Computed values

According to rev-vdW-DF2, the dissociation of adsorbed MoO(NH2)Cl into adsorbed MoO(NH)Cl and H on Mo/N-terminated β-Mo2N(001) has a d(N–H) at the transition state for the bond being cleaved of 1.40 Å, an absolute value of the transition-state imaginary frequency, frozen slab of 1280 cm^-1, a net QTAIM charge on the adsorbate in the transition state of -1.03 e and a ZPE(TS) − ZPE(reactant state) of -0.21 eV. At the rev-vdW-DF2 level, the reaction Ta(NH)* → TaN* + H* on N-terminated ε-TaN(10-11) shows a d(N–H) at the transition state for the bond being cleaved of 1.36 Å, an absolute value of the transition-state imaginary frequency, frozen slab of 1609 cm^-1, a net QTAIM charge on the adsorbate in the transition state of -0.22 e and a ZPE(TS) − ZPE(reactant state) of -0.13 eV. At the rev-vdW-DF2 level, the formation of NH2NH* and H* from N2H4* on the Ru(0001) slab with Cp preadsorbed at a surface density of 1.9 nm⁻² (A = 1.59 nm²) shows a d(N–H) at the transition state for the bond being cleaved of 1.49 Å, an absolute value of the transition-state imaginary frequency, frozen slab of 1092 cm^-1, a net QTAIM charge on the adsorbate in the transition state of -0.24 e and a ZPE(TS) − ZPE(reactant state) of -0.25 eV. According to rev-vdW-DF2, the reaction Ti(N(CH3)2)2(NH3)Cl* → Ti(N(CH3)2)2(NH2)Cl* + H* on N/Ti-terminated TiN(100) has a d(N–H) at the transition state for the bond being cleaved of 1.35 Å, an absolute value of the transition-state imaginary frequency, frozen slab of 1408 cm^-1, a net QTAIM charge on the adsorbate in the transition state of -0.38 e and a ZPE(TS) − ZPE(reactant state) of -0.10 eV.